Relaxed structures from a DFT study of interstitial Li at the perfect basal screw dislocation in GaN (P63mc)

They can include metastable forms and reference structures, such as a clean host or a free molecule. Learned potentials proposed many of the starting structures, and made any amorphous part.

The defect in the dipole's cell (Ga288LiN288, charge +1), relaxed in r2SCAN:
577
Lattice="16.6421 -15.5336 1.5917 16.5744 15.5336 -1.592 0 0 12.7345" pbc="T T T"
N 23.271 7.444 -0.687
Ga 10.367 8.07 -0.619
N 12.209 7.448 -0.473
Ga 21.434 8.093 -0.516
N 21.439 10.044 -0.495
Ga 12.211 10.659 -0.483
N 21.432 4.875 -0.407
Ga 12.221 5.496 -0.415
N 17.74 7.457 -0.408
Ga 15.901 8.088 -0.398
N 15.903 10.04 -0.401
Ga 17.744 10.677 -0.397
N 15.906 4.865 -0.313
Ga 17.742 5.507 -0.324
N 17.737 12.629 -0.324
Ga 15.901 13.262 -0.296
N 12.204 2.264 -0.184
Ga 21.399 2.927 -0.247
N 17.724 2.274 -0.137
Ga 15.892 2.915 -0.146
N 15.926 -0.317 0.137
Ga 17.753 0.328 0.112
N 21.447 -0.321 0.201
Ga 12.24 0.318 0.181
N 3.858 2.273 0.207
Ga 29.748 2.921 0.2
N 17.766 -2.903 0.325
Ga 15.926 -2.267 0.299
Ga 23.249 0.351 0.272
N 26.003 2.24 0.347
N 12.246 -2.916 0.39
Ga 21.447 -2.273 0.425
N 10.429 -0.322 0.378
Ga 10.413 -2.266 0.533
N 23.282 -2.898 0.642
Ga 7.609 2.901 0.562
N 7.611 4.851 0.612
Ga 26.051 5.495 0.631
N 10.404 -5.497 0.653
Ga 23.297 -4.855 0.662
Ga 6.703 -4.847 0.938
Ga 24.203 8.088 0.884
N 27.015 -5.51 0.953
N 6.693 -2.893 0.965
Ga 24.215 2.904 1.031
N 24.223 4.85 0.981
Ga 9.442 5.484 0.968
N 9.428 7.439 0.956
Ga 27.023 -2.274 1.092
N 20.503 7.46 1.09
Ga 13.137 8.082 1.127
N 13.14 10.034 1.113
Ga 20.509 10.679 1.113
N 28.853 -2.923 1.203
Ga 4.859 -2.271 1.175
N 27.041 -0.33 1.215
N 9.392 2.25 1.244
N 13.148 4.86 1.2
Ga 20.501 5.513 1.186
N 14.977 7.453 1.193
Ga 18.664 8.093 1.177
N 18.667 10.044 1.186
Ga 14.98 10.67 1.192
Ga 6.646 0.35 1.316
N 18.666 4.871 1.273
Ga 14.983 5.501 1.265
N 14.977 12.622 1.278
Ga 18.664 13.265 1.276
N 4.838 -0.32 1.388
Ga 28.851 0.319 1.416
N 20.469 2.273 1.384
Ga 13.135 2.911 1.399
Ga 18.644 2.921 1.432
N 32.541 -0.321 1.454
Ga 1.155 0.328 1.479
N 14.968 2.271 1.461
N 15 -13.265 1.722
N 18.685 -0.316 1.729
Ga 14.998 0.323 1.711
Ga 20.506 0.339 1.744
Ga 18.679 -12.613 1.75
N 13.175 -0.321 1.788
N 28.812 2.261 1.775
Ga 4.795 2.925 1.839
N 18.695 -10.663 1.911
Ga 15.017 -10.027 1.92
N 15.007 -2.908 1.907
Ga 18.684 -2.266 1.91
Ga 26.986 2.909 1.945
N 13.18 -10.672 1.985
Ga 20.532 -10.023 1.999
N 15.007 -8.08 1.992
Ga 18.691 -7.439 2.009
N 18.693 -5.49 2
Ga 15.007 -4.856 1.994
N 20.522 -2.904 2.016
Ga 13.169 -2.27 1.955
N 24.3 -0.317 2.02
Ga 9.445 0.32 1.961
N 6.589 2.242 2.025
N 20.53 -8.074 2.097
Ga 13.168 -7.443 2.06
N 13.17 -5.497 2.075
Ga 20.531 -4.857 2.075
N 9.466 -8.09 2.234
N 9.464 -2.905 2.166
Ga 24.241 -2.261 2.237
N 26.997 4.849 2.18
Ga 6.661 5.487 2.193
Ga 24.233 -7.454 2.304
N 24.24 -5.496 2.272
Ga 9.473 -4.854 2.258
N 7.636 -5.492 2.508
Ga 26.076 -4.867 2.526
Ga 7.643 -2.255 2.546
N 23.271 7.443 2.496
N 26.066 -2.913 2.625
N 10.388 4.852 2.599
Ga 23.272 5.491 2.584
Ga 10.366 8.074 2.559
N 23.198 2.241 2.748
N 12.208 7.45 2.711
Ga 21.434 8.092 2.666
N 21.439 10.044 2.688
Ga 12.212 10.663 2.698
N 3.925 -2.903 2.765
Ga 29.785 -2.278 2.823
N 7.687 -0.311 2.757
Ga 26.049 0.319 2.822
Ga 10.378 2.907 2.834
N 21.432 4.875 2.776
Ga 12.22 5.497 2.768
N 17.74 7.457 2.775
Ga 15.901 8.088 2.784
N 15.903 10.04 2.782
Ga 17.744 10.677 2.786
Ga 21.4 2.927 2.935
N 15.906 4.865 2.87
Ga 17.742 5.507 2.859
N 17.738 12.628 2.86
Ga 15.903 13.262 2.883
N 2.082 -0.318 3.044
N 29.789 -0.328 2.98
Ga 3.906 0.339 3.029
N 12.204 2.264 3
N 17.724 2.274 3.046
Ga 15.892 2.915 3.038
Ga 31.616 0.323 3.061
N 17.757 -13.261 3.32
Ga 15.929 -12.616 3.329
N 15.927 -0.317 3.32
Ga 17.754 0.328 3.295
N 21.446 -0.321 3.385
Ga 12.24 0.318 3.365
Ga 23.247 0.352 3.449
N 3.861 2.274 3.391
Ga 29.747 2.918 3.374
N 15.937 -10.669 3.498
Ga 17.774 -10.024 3.509
N 17.765 -2.903 3.51
Ga 15.926 -2.266 3.484
N 26.002 2.243 3.534
N 21.461 -10.658 3.592
Ga 12.253 -10.029 3.602
N 17.769 -8.076 3.594
Ga 15.93 -7.44 3.584
N 15.931 -5.492 3.587
Ga 17.769 -4.853 3.583
N 12.245 -2.916 3.573
Ga 21.454 -2.273 3.604
N 10.429 -0.322 3.562
N 12.24 -8.082 3.659
Ga 21.461 -7.445 3.702
N 21.466 -5.491 3.682
Ga 12.243 -4.862 3.672
Ga 10.413 -2.266 3.716
Ga 7.609 2.903 3.745
Ga 10.399 -7.447 3.812
N 10.404 -5.497 3.837
Ga 23.302 -4.854 3.841
N 23.293 -2.896 3.816
N 7.612 4.854 3.796
Ga 26.051 5.493 3.813
N 23.299 -8.092 3.874
N 27.015 -5.505 4.126
Ga 6.703 -4.847 4.121
N 6.693 -2.893 4.148
N 9.43 7.445 4.138
Ga 24.203 8.087 4.066
Ga 27.023 -2.272 4.238
Ga 24.216 2.905 4.211
N 24.222 4.851 4.165
Ga 9.443 5.488 4.151
N 20.504 7.46 4.273
Ga 13.137 8.083 4.309
N 13.14 10.037 4.296
Ga 20.51 10.678 4.295
N 28.854 -2.919 4.39
Ga 4.859 -2.271 4.357
N 27.042 -0.327 4.407
N 9.392 2.25 4.428
N 13.147 4.861 4.384
Ga 14.983 5.5 4.448
Ga 20.502 5.513 4.369
N 14.976 7.453 4.376
Ga 18.665 8.093 4.359
N 18.669 10.043 4.368
Ga 14.981 10.671 4.374
Ga 6.646 0.351 4.5
N 18.667 4.871 4.456
N 14.977 12.624 4.463
Ga 18.668 13.267 4.457
N 4.838 -0.32 4.574
N 32.546 -0.321 4.631
Ga 28.853 0.323 4.57
N 14.968 2.272 4.644
N 20.47 2.273 4.567
Ga 13.135 2.912 4.583
Ga 18.645 2.921 4.615
Ga 1.159 0.328 4.659
N 15.002 -13.264 4.905
Ga 18.682 -12.611 4.933
N 18.684 -0.316 4.912
Ga 14.998 0.323 4.894
Ga 20.505 0.339 4.926
N 13.175 -0.321 4.972
N 28.814 2.264 4.958
Ga 4.795 2.926 5.023
N 18.697 -10.662 5.094
Ga 15.016 -10.026 5.103
N 15.007 -2.907 5.091
Ga 13.169 -2.269 5.139
Ga 18.688 -2.267 5.093
Ga 9.445 0.32 5.145
Ga 26.987 2.909 5.126
N 13.18 -10.673 5.169
Ga 20.534 -10.022 5.182
N 15.007 -8.079 5.176
Ga 13.168 -7.442 5.243
Ga 18.693 -7.438 5.192
N 18.696 -5.488 5.183
Ga 15.007 -4.856 5.177
N 20.529 -2.903 5.198
N 24.304 -0.317 5.209
N 6.589 2.243 5.209
N 20.532 -8.073 5.28
N 13.17 -5.496 5.258
Ga 20.534 -4.856 5.257
N 9.464 -2.904 5.349
N 9.466 -8.091 5.418
Ga 9.473 -4.853 5.441
Ga 24.233 -2.258 5.413
N 26.997 4.848 5.365
Ga 6.662 5.488 5.378
Ga 24.231 -7.455 5.486
N 24.237 -5.497 5.455
N 7.636 -5.493 5.691
Ga 26.073 -4.88 5.697
Ga 7.642 -2.255 5.73
N 23.271 7.443 5.68
Ga 10.365 8.079 5.743
N 26.059 -2.923 5.775
N 10.388 4.854 5.783
Ga 23.272 5.491 5.767
N 3.927 -2.903 5.948
N 7.687 -0.311 5.941
N 23.199 2.243 5.932
N 12.207 7.454 5.894
Ga 21.434 8.092 5.85
N 21.439 10.044 5.871
Ga 12.213 10.662 5.88
Ga 29.786 -2.272 6.001
Ga 26.056 0.318 6.006
Ga 10.378 2.908 6.018
N 21.432 4.876 5.96
Ga 12.22 5.499 5.951
Ga 17.743 5.506 6.043
N 17.742 7.456 5.959
Ga 15.904 8.083 5.965
N 15.908 10.035 5.961
Ga 17.749 10.675 5.968
N 17.746 12.628 6.041
N 29.805 -0.318 6.136
Ga 21.399 2.928 6.118
N 15.906 4.866 6.054
Ga 15.919 13.264 6.056
N 2.077 -0.317 6.23
Ga 3.904 0.339 6.214
Ga 31.633 0.328 6.232
N 12.204 2.265 6.184
N 17.724 2.275 6.229
Ga 15.892 2.915 6.221
N 17.759 -13.26 6.503
Ga 15.933 -12.613 6.508
N 15.927 -0.317 6.504
Ga 12.24 0.319 6.548
Ga 17.753 0.328 6.478
Ga 29.761 2.948 6.539
N 21.444 -0.321 6.568
Ga 23.241 0.356 6.627
N 3.859 2.274 6.575
N 15.938 -10.667 6.68
Ga 17.775 -10.023 6.692
N 17.767 -2.903 6.692
Ga 15.927 -2.266 6.667
N 10.429 -0.322 6.745
N 26.006 2.234 6.724
N 21.462 -10.657 6.776
Ga 12.251 -10.023 6.78
N 12.239 -8.078 6.841
N 17.77 -8.075 6.777
Ga 15.931 -7.438 6.766
N 15.932 -5.49 6.77
Ga 17.77 -4.853 6.766
N 12.245 -2.916 6.757
Ga 21.458 -2.273 6.789
Ga 21.462 -7.443 6.886
N 21.469 -5.489 6.866
Ga 12.243 -4.861 6.856
Ga 10.413 -2.266 6.9
Ga 7.61 2.903 6.929
Ga 10.398 -7.445 6.994
N 10.404 -5.496 7.02
Ga 23.305 -4.851 7.026
N 23.301 -2.892 7.004
N 7.612 4.854 6.979
Ga 26.051 5.496 6.995
N 23.3 -8.09 7.058
N 27.013 -5.493 7.311
Ga 6.703 -4.847 7.305
N 6.693 -2.893 7.332
N 24.224 4.851 7.349
Ga 9.442 5.489 7.334
N 9.43 7.447 7.321
Ga 24.203 8.088 7.25
Ga 26.988 -2.32 7.364
Ga 24.213 2.907 7.395
Ga 4.858 -2.271 7.541
N 20.504 7.46 7.457
Ga 13.137 8.083 7.493
Ga 18.665 8.093 7.544
N 13.144 10.042 7.479
Ga 20.51 10.678 7.48
N 28.852 -2.905 7.579
N 27.07 -0.331 7.61
N 9.392 2.251 7.611
N 13.147 4.863 7.567
N 18.667 4.871 7.64
Ga 14.983 5.502 7.632
Ga 20.502 5.513 7.553
N 14.977 7.455 7.56
N 18.668 10.044 7.553
Ga 14.998 10.646 7.559
N 15.025 12.602 7.646
Ga 18.667 13.265 7.644
Ga 6.645 0.351 7.684
Ga 28.906 0.409 7.677
N 4.838 -0.32 7.757
N 32.53 -0.321 7.821
Ga 1.151 0.328 7.848
N 14.968 2.272 7.828
N 20.47 2.274 7.75
Ga 13.135 2.913 7.766
Ga 18.644 2.921 7.799
N 15.005 -13.261 8.086
Ga 18.681 -12.612 8.118
N 18.683 -0.316 8.096
Ga 14.998 0.323 8.078
Ga 20.502 0.339 8.108
N 28.824 2.294 8.127
N 13.175 -0.321 8.155
Ga 4.794 2.925 8.207
N 13.184 -10.656 8.348
N 18.696 -10.662 8.279
Ga 15.022 -10.02 8.286
N 15.007 -2.907 8.274
Ga 13.169 -2.269 8.322
Ga 18.688 -2.267 8.275
Ga 9.445 0.32 8.328
Ga 26.989 2.921 8.307
Ga 20.533 -10.022 8.366
N 15.009 -8.075 8.359
Ga 13.169 -7.442 8.426
Ga 18.692 -7.439 8.376
N 13.171 -5.496 8.442
N 18.695 -5.488 8.367
Ga 15.008 -4.856 8.36
Ga 20.534 -4.857 8.44
N 20.528 -2.903 8.38
N 24.286 -0.309 8.386
N 6.589 2.243 8.392
N 20.532 -8.073 8.463
N 9.464 -2.904 8.533
N 26.998 4.853 8.547
N 9.466 -8.089 8.601
N 24.242 -5.491 8.641
Ga 9.473 -4.853 8.625
Ga 24.243 -2.256 8.608
Ga 6.661 5.486 8.56
Ga 24.233 -7.452 8.671
N 7.636 -5.492 8.875
Ga 26.077 -4.866 8.891
Ga 7.642 -2.255 8.913
N 23.271 7.443 8.863
Ga 10.364 8.078 8.928
N 26.086 -2.896 8.984
N 10.388 4.854 8.966
Ga 23.271 5.492 8.951
Ga 21.434 8.092 9.034
N 3.926 -2.903 9.133
N 7.687 -0.311 9.125
N 23.197 2.242 9.121
N 21.431 4.876 9.143
Ga 12.22 5.499 9.135
N 12.206 7.454 9.077
N 17.742 7.456 9.143
N 21.439 10.044 9.056
Ga 12.211 10.656 9.068
Ga 29.871 -2.345 9.187
Li 27.936 -1.036 9.181
Ga 25.97 0.381 9.191
Ga 10.377 2.908 9.201
N 15.906 4.866 9.237
Ga 17.743 5.506 9.227
Ga 15.904 8.083 9.155
N 15.908 10.034 9.155
Ga 17.748 10.675 9.156
N 17.746 12.627 9.231
N 29.747 -0.34 9.327
Ga 21.397 2.929 9.303
Ga 15.919 13.262 9.266
N 2.076 -0.318 9.413
Ga 3.903 0.338 9.397
Ga 31.599 0.316 9.427
N 12.204 2.265 9.367
N 17.724 2.275 9.413
Ga 15.892 2.915 9.405
N 17.755 -13.261 9.687
Ga 15.928 -12.617 9.696
N 15.927 -0.317 9.687
Ga 12.24 0.319 9.732
Ga 17.753 0.328 9.663
Ga 29.75 2.928 9.742
Ga 15.927 -2.266 9.85
N 21.437 -0.324 9.753
Ga 23.226 0.355 9.821
N 3.858 2.273 9.758
N 15.936 -10.67 9.865
Ga 17.774 -10.025 9.877
Ga 17.77 -4.853 9.95
N 12.245 -2.916 9.94
N 17.767 -2.903 9.875
N 10.429 -0.322 9.929
N 25.999 2.255 9.902
N 21.461 -10.658 9.959
Ga 12.255 -10.024 9.967
N 12.24 -8.08 10.026
N 17.769 -8.076 9.961
Ga 15.931 -7.438 9.952
N 15.932 -5.49 9.954
N 21.467 -5.49 10.049
Ga 12.244 -4.861 10.039
Ga 21.453 -2.276 9.972
Ga 21.461 -7.445 10.07
Ga 10.413 -2.266 10.083
Ga 7.609 2.903 10.112
N 23.299 -8.092 10.239
Ga 10.399 -7.445 10.179
N 10.404 -5.496 10.204
Ga 23.303 -4.855 10.211
N 23.298 -2.895 10.185
N 7.611 4.854 10.163
Ga 26.051 5.497 10.18
Ga 24.203 8.088 10.434
N 27.008 -5.493 10.502
Ga 6.703 -4.847 10.489
N 6.693 -2.893 10.515
N 24.222 4.855 10.533
Ga 9.442 5.487 10.518
N 9.428 7.444 10.505
Ga 24.203 2.913 10.589
N 20.504 7.46 10.641
N 28.846 -2.909 10.742
Ga 26.959 -2.369 10.711
Ga 4.858 -2.271 10.725
N 27.044 -0.361 10.746
N 13.147 4.861 10.75
Ga 20.502 5.513 10.737
N 14.976 7.452 10.745
Ga 13.137 8.082 10.678
Ga 18.665 8.093 10.729
N 13.139 10.036 10.662
N 18.669 10.043 10.739
Ga 14.98 10.669 10.744
Ga 20.51 10.679 10.664
N 9.392 2.25 10.795
N 18.666 4.871 10.824
Ga 14.983 5.5 10.817
N 14.974 12.622 10.827
Ga 18.668 13.266 10.831
N 4.838 -0.32 10.94
Ga 6.645 0.35 10.867
N 20.469 2.273 10.935
Ga 13.135 2.912 10.949
N 32.528 -0.322 11
Ga 1.149 0.328 11.027
Ga 28.866 0.351 11.009
N 14.968 2.272 11.011
Ga 18.644 2.921 10.984
N 14.995 -13.272 11.271
Ga 18.68 -12.612 11.302
N 13.175 -0.321 11.339
N 18.683 -0.317 11.281
Ga 14.998 0.323 11.261
Ga 20.502 0.339 11.298
N 28.81 2.273 11.325
Ga 4.794 2.925 11.39
N 13.18 -10.669 11.536
N 18.695 -10.663 11.462
Ga 15.017 -10.025 11.47
Ga 20.533 -10.023 11.55
N 15.008 -8.078 11.543
Ga 15.008 -4.856 11.544
N 15.007 -2.907 11.457
Ga 13.169 -2.27 11.506
Ga 18.686 -2.267 11.459
Ga 9.445 0.32 11.512
Ga 26.981 2.918 11.503
N 20.531 -8.074 11.647
Ga 13.168 -7.442 11.611
Ga 18.692 -7.439 11.56
N 13.17 -5.496 11.626
N 18.694 -5.489 11.551
Ga 20.533 -4.858 11.625
N 20.526 -2.904 11.564
N 24.305 -0.318 11.572
N 6.589 2.242 11.575
N 9.464 -2.904 11.717
N 26.996 4.852 11.731
Ga 6.66 5.485 11.746
N 9.466 -8.089 11.784
N 24.23 -5.503 11.826
Ga 9.473 -4.853 11.809
Ga 24.215 -2.26 11.8
Ga 24.227 -7.46 11.855
N 7.636 -5.492 12.059
Ga 26.063 -4.899 12.096
Ga 7.642 -2.255 12.097
N 10.388 4.852 12.149
Ga 23.271 5.494 12.136
N 26.029 -2.942 12.227
N 3.927 -2.903 12.317
N 7.687 -0.311 12.308
N 23.198 2.24 12.301
Ga 29.782 -2.276 12.377
Ga 26.05 0.313 12.373
Ga 10.378 2.907 12.384
N 29.792 -0.326 12.546
N 2.076 -0.317 12.594
Ga 3.903 0.339 12.58
Ga 31.62 0.323 12.619
N 17.754 -13.262 12.87
Ga 15.926 -12.618 12.879
N 15.935 -10.671 13.047
N 21.46 -10.658 13.143
Ga 17.773 -10.025 13.06
N 17.769 -8.077 13.144
Ga 15.93 -7.44 13.135
N 15.931 -5.492 13.138
Ga 17.769 -4.853 13.134
Ga 12.253 -10.027 13.153
N 12.24 -8.082 13.21
N 21.462 -5.492 13.234
Ga 12.244 -4.862 13.223
Ga 21.46 -7.446 13.254
N 23.298 -8.094 13.427
Ga 10.399 -7.446 13.363
